Computed values

Formula; System; Method; Minimum Mn–Si separation [Å]; Bader charge on the manganese solute [e]; Expansion normal to the boundary relative to the clean boundary [Å]
Mn substituting for Ti at the (131) twin boundary in C54 TiSi2; 2.74 solute atoms per nm², with a the shortest axis and c the longest; r²SCAN; 2.42; 0.24; 0.01